AgBi2KTe4 (R-3m); r2SCAN+rVV10; ΔE_f: -0.4 eV atom⁻¹
KCl2 (R-3m); r2SCAN meta-GGA; mean atomic volume: 35 Å3/atom
OPt3Zr5 (P63/mcm); r2SCAN meta-GGA; magnetic moment: 0.0 μ_B/atom
Cs3NO4 (P-43m); r2SCAN meta-GGA; mass density: 4.47 g/cc; formation energy with respect to competing phases: 206 meV per atom; crystal binding energy relative to isolated atoms: 3.17 eV atom⁻¹
Ru2SeS3 (P21); r2SCAN+rVV10; ΔE_f: -0.7 eV atom⁻¹
CoMnO4Rb2 (I-4); r2SCAN+U; magnetic moment: 0.0 μ_B/atom
Ba4Cu3O12W (R-3m); r2SCAN meta-GGA; magnetic moment: 0.0 μ_B/atom
NaBiO3 (Pnma); r2SCAN meta-GGA; magnetic moment: 0.0 μ_B/atom